HSE06@PBE gives a neutral tellurium vacancy in a sheet of ordered AlTe0.25Se0.25S0.5 (32-site supercell) (remark: doubtful) an ionisation energy of 5.71 eV.
HSE06@PBE predicts that a sheet of ordered GaTe0.5Se0.5 (remark: doubtful) has an ionisation energy of 5.77 eV.
PBEsol predicts that a sheet of ordered ScSb3Se0.5S0.5Te5 (remark: doubtful) has an ionisation energy of 4.76 eV.
rSCAN predicts that the (1 0 1) KInTe2 surface (I4/mcm, no. 140) (8.5 Å slab) has an ionisation energy of 5.03 eV.
HSE06@PBE predicts that a (100) film of InGaAlAs3 (thickness ≈ 8 Å, indexed as {100} in the underlying tetragonal cell, P substituted for the outermost As) has an ionisation energy of 5.60 eV.
r²SCAN+rVV10 predicts that a sheet of TlGaSeTe (P3m1, no. 156) (1L) (remark: doubtful) has an ionisation energy of 5.34 eV.
PBEsol+D3(BJ) predicts that the (0 1 0) SnSi2N4 surface (P21/m, no. 11) (4.6 Å slab) has an ionisation energy of 5.67 eV.
PBE predicts that the (11-20) ordered In0.2Al0.8P0.6As0.4 surface (R3m, no. 160) (4.0 Å slab) has an ionisation energy of 5.76 eV.
HSE06@PBE gives the (11-20) ordered Cd0.5Zn0.5Se surface (P3m1, no. 156) (8.2 Å slab) an ionisation energy of 6.44 eV.
PBEsol predicts that the (10-10) ordered CuIn0.5Al0.5O2 surface (P-3m1, no. 164) (13.3 Å slab) has an ionisation energy of 4.92 eV.
rVV10 predicts that the (11-20) surface of Y2Pt2BiSb (R3m) (9.4 Å film) has an ionisation energy of 3.87 eV.
As measured, the (110) surface of GaAs (F-43m) has an ionisation energy of 5.47 eV ((110) face, 300 K, photoelectric threshold). PBE+D4 gives the (1 1 0) surface of GaAs (gallium arsenide) (16.3 Å slab) an ionisation energy of 4.88 eV.